DFT results

Hf7Te8 (space group #99) was studied in r2SCAN+D4, where its incompressibility equals 42 GPa. Sn4O13N2 (space group #4) was studied in G₀W₀@r2SCAN, where its computed G₀W₀ quasiparticle band gap equals 3.32 eV. Within DFT-r2SCAN, Ga2RuCoScY (space group #26) is found to have a maximum local magnetic moment of 1.40 μ_B, a magnetic polarization J of 0.00 T, an unsigned degree of spin polarisation at E_F of 0.00 % and an energy of the lowest non-ferromagnetic order relative to the ferromagnetic state of -30 meV per magnetic atom. Within DFT-r2SCAN, a (0 0 1) slab of Ir4LuB4 (space group #13) is found to have an adsorption energy of the undissociated CH4 molecule with the r²SCAN meta-GGA of -0.36 eV. RuIr2Zn9 (space group I4/mmm) was studied in DFT-r2SCAN, where its volume per atom equals 13.5 Å³ per atom. Within DFT-HSE06, Li4KCsSe2S (space group #129) is found to have a ΔE_f of -1.33 eV atom⁻¹. Within r2SCANh, TlCu12In6Al5S24 (space group P1) is found to have a computed SOC-corrected band gap of 0.81 eV, a density ρ of 4.40 g/cm³ and an E_compound − E_competing phases of 27 meV/atom. InY7N7 (space group #123) was studied in DFT-r2SCAN, where its incompressibility equals 128 GPa. A (6 0 -1) slab of PaOI3 (space group #12) was studied in r2SCAN+rVV10, where its E_surf equals 0.13 J m⁻². TcMo3V4 (space group #166) was studied in DFT-r2SCAN, where its density ρ equals 8.67 g/cm³, its E_compound − E_competing phases equals 10 meV/atom, its atomization energy per atom equals 5.45 eV atom⁻¹ and its total density of states (TDOS) at E_F equals 0.55 per eV per atom. Within r2SCAN+rVV10, Cd(NH3)4C2O4 (space group P-1) is found to have a density ρ of 2.21 g/cm³, an E_compound − E_competing phases of 33 meV/atom and an atomization energy per atom of 3.95 eV atom⁻¹. silver aluminium oxide (AgAlO2) (space group #33) was studied in DD-r2SCANH with spin-orbit coupling, where its DD-r²SCANH direct–fundamental gap difference E_g,dir − E_g equals 0.20 eV. Ce2HfO5 (space group Pnma) was studied in DFT-HSE06, where its computed band gap E_g equals 3.10 eV. WTiC2 (space group #166) was studied in DFT-r2SCAN, where its ΔE_f equals -0.54 eV atom⁻¹. orthorhombic potassium metaniobate was studied in r2SCAN, without spin-orbit coupling, over all directions, where its conduction-band effective mass equals 0.59 m0. Within r2SCAN+rVV10, Co2Si3Te3 (space group #148) is found to have a magnetic moment per atom of 0.00 μB/atom.